Computed values

We ran MS0 on C7H6As2 (P21) (on the lattice of C7H6P2) and found that its electron effective mass is 2.12 mₑ.
When CuZnGaSe3 (Cc) is calculated with DFT (r2SCAN), the enthalpy of formation is -0.65 eV/atom.
When intermetallic TaCoIrAl5 (P2, monoclinic) (Pmm2 atomic arrangement) is calculated with r²SCAN+rVV10, the volume is 14.2 Å³/atom.
We ran DFT (r2SCAN) on MgGaF5 (C2/c) (-3.6% biaxial strain in the (100) plane) and found that its directional harmonic mean hole mass ⟨1/mh*⟩⁻¹ is 3.610 mₑ, its ΔE vs. the undeformed cell is 27.60 meV per atom and its mean in-plane stress (negative in compression) is -10.68 GPa.
We ran mBEEF on cobalt nickel telluride (CoNi5Te8) (F-43m, cubic) (remark: doubtful: it includes the strain energy of another functional's geometry) and found that its enthalpy of formation is -0.24 eV/atom.
When HfSnS2Se2 (Cm) is calculated with r²SCAN+rVV10, the electronic density of states near the Fermi level (within about 0.2 eV) is 0.088 states/eV per atom, the G_VRH is 19.38 GPa, the Young's modulus (Voigt–Reuss–Hill average) is 48.61 GPa and the polycrystalline Poisson's ratio ν (Hill average) is 0.254.
When KCoO2 (P63/mmc) is calculated with mBEEF, the directional harmonic mean hole mass ⟨1/mh*⟩⁻¹ is 3.807 mₑ.
When AlGaTe2 (Cm) is calculated with rVV10 (remark: doubtful), the electron effective mass is 0.25 mₑ.
When C2H8Cl2N4Se2Zn (P-1, triclinic) is calculated with MACE-MPA-0+D3(BJ) (machine-learned potential) (remark: without LO-TO splitting), the highest-frequency Γ mode without LO–TO splitting is 3517 cm-1.
When intermetallic BaIn2 (P6/mmm, hexagonal) is calculated with SG4, the lowest zone-centre optic mode frequency (negative when imaginary) is 36.72 cm-1.
We ran DFT (PBEsol) on yttrium iridium phosphide (YIr2P2) (P4/nmm, tetragonal) and found that its electronic density of states near the Fermi level (within about 0.2 eV) is 0.351 states/eV per atom.
When sodium gallate (NaGaO2) (R-3m, rhombohedral) is calculated with hybrid DFT (HSE06), the calculated minimum vertical band gap is 2.856 eV.
When Hg4STe3 (P3m1) is calculated with DFT (PBEsol), the ρ_calc is 7.804 g/cm³, the mean nearest-neighbour (NN) spacing is 2.721 Å, the unit-cell parameter a is 4.502 Å, the lattice constant c is 14.76 Å and the average of the 4 shortest interatomic distances from the Hg site is 2.764 Å.
We ran HSE06@PBE on magnesium cadmium zinc oxide (Mg2CdZnO4) (Pm, monoclinic) and found that its calculated minimum vertical band gap is 2.971 eV.
When C5MoSi4 (R3m, rhombohedral) (+1% (0001) biaxial strain) is calculated with DFT (r2SCAN), the (0001) out-of-plane strain is -0.258 %.
When Zr3Co4Si4 (Immm) (-0.8% biaxial strain in the (001) plane) is calculated with PET-MAD-S 1.6 (machine-learned potential), the ΔE vs. the undeformed cell is 2.083 meV per atom and the mean in-plane stress (negative in compression) is -2.990 GPa.
We ran TPSS on L10 IrTi (under uniaxial strain of -0.8% in the [001] direction) (remark: doubtful) and found that its ΔE vs. the undeformed cell is 1.121 meV per atom.
We ran DFT (PBEsol) on magnesium cadmium manganese telluride (MgCdMn2Te4) (R3m, rhombohedral) (remark: not the ground state) and found that its G_VRH is 11.59 GPa, its Young's modulus (Voigt–Reuss–Hill average) is 31.73 GPa, its elastic stiffness c11 is 59.51 GPa, its elastic stiffness c12 is 33.45 GPa, its elastic stiffness c13 is 29.09 GPa and its elastic stiffness c33 is 60.43 GPa.
When Ag2HgS2SiTe2 (C2, monoclinic) is calculated with PET-MAD-S 1.6 (machine-learned potential), the G_VRH is 12.93 GPa, the Young's modulus (Voigt–Reuss–Hill average) is 35.11 GPa, the polycrystalline Poisson's ratio ν (Hill average) is 0.358, the polycrystalline P-wave velocity is 3.120 km/s, the S-wave velocity of the polycrystalline material is 1.468 km/s and the Debye temperature (elastic) is 165.1 K.
When intermetallic Ni2CuSn (P4/mmm, tetragonal) is calculated with DFT (PBEsol), the calculated band gap is 0.00 eV.
When intermetallic Co2Sn3 (P-4c2, tetragonal) (+2% (001) biaxial strain) is calculated with DFT (PBEsol), the volume is 17.9 Å³/atom.
We ran PET-MAD-S 1.6 (machine-learned potential) on BGa4In3Sb8 (P3m1, trigonal) (under uniaxial strain of -2.4% in the [11-20] direction) and found that its ΔE vs. the undeformed cell is 3.730 meV per atom and its uniaxial tensile stress (negative in compression) is -1.669 GPa.
We ran SevenNet-0 (machine-learned potential) on Sc4BSb2 (I4/mmm) (-2% biaxial strain in the (100) plane) and found that its ΔE vs. the undeformed cell is 9.178 meV per atom and its mean in-plane stress (negative in compression) is -3.503 GPa.
When MoNO2Sr (P4/mmm, tetragonal) is calculated with WC, the electronic density of states near the Fermi level (within about 0.2 eV) is 0.223 states/eV per atom.
When F3Xe (P21/c, monoclinic) is calculated with r²SCAN+D3(BJ), the electron effective mass is 1.75 mₑ.
We ran DFT (r2SCAN) on intermetallic FeCo5Al4 (P4/mmm, tetragonal) (at 10 gigapascals) and found that its calculated band gap is 0.00 eV.
We ran MACE-MPA-0 (machine-learned potential) on GePb4Si7 (P3m1, trigonal) (at 2 gigapascals) (remark: doubtful: it relaxed to a cell whose proportions differ from the given one's by over 8%) and found that its volume is 25.7 Å³/atom.
We ran PBEsol+SOC on L12 NbRu3 (Pm-3m) and found that its electronic density of states near the Fermi level (within about 0.2 eV) is 1.110 states/eV per atom.
When silver zinc gallium oxide (AgZn2GaO4) (Aem2, orthorhombic) is calculated with r²SCAN+rVV10 (remark: doubtful: it includes the strain energy of another functional's geometry), the energy difference ΔE with respect to the I-42m ordered configuration is 36.78 meV per atom.
When intermetallic Fe3Pt12Al (P4/mmm, tetragonal) (+2.25% (001) biaxial strain) is calculated with DFT (PBEsol), the (001) out-of-plane strain is -2.733 %.
When intermetallic PuRu (Pm-3m, cubic) is calculated with DFT (PBEsol) (remark: doubtful), the electronic density of states near the Fermi level (within about 0.2 eV) is 2.481 states/eV per atom, the average Fermi velocity is 1.674 10⁵ m/s, the spin polarisation near the Fermi level is 78.72 % and the largest atomic spin magnetic moment is 4.433 Bohr magnetons.
When zirconium molybdenum chromium carbide (Zr2Mo2CrC5) (R3m, rhombohedral) (+2% strain along [0001], no Poisson relaxation) is calculated with DFT (r2SCAN), the mean nearest-neighbour (NN) spacing is 2.215 Å, the minimum first-shell distance around C is 2.160 Å and the longest C–neighbour distance in the first coordination sphere is 2.327 Å.